At the DFT-PBE level, a neutral H interstitial in 1T-HfSe2 in P-3m1 (27-atom cell) shows a theoretical widest gap near the Fermi level of 0.222 eV and a theoretical gap between filled and empty levels of 0.000 eV. Measurements on undoped HfSe2 (P-3m1) find a band gap of 1.1 eV. According to DFT-PBE, BaSrCa2F8 in P2/m (remark: doubtful) has a hole mass (harmonic mean over directions) of 3.528 m_e.